surface reaction CO2* → CO* + O* on the Ni-terminated δ-Ni2Si(100) surface (axes b < a < c); harmonic transition-state theory on rev-vdW-DF2 (remark: this method missed its lab check on barriers); lg(k_fwd/s⁻¹) at 200 °C 7.6; lg(k_fwd/s⁻¹) at 300 °C 8.6; lg(k_fwd/s⁻¹) at 400 °C 9.2; log10 kb (s⁻¹ per site, unit coverages) at 300 °C -0.3; log10 of the reactive uptake coefficient per gas-surface collision at T = 300 °C -3.8
zinc-blende gallium(III) arsenide [F-43m], As on the Ga site (As_Ga), net spin 0 μB at charge +2 and 1 μB at charge +1; HSE06 (remark: from an extrapolated curve; such barriers missed their lab check, and real ones can be far lower); electron capture barrier Eb (classical, CCD, initial charge state q = +2) 0.79 eV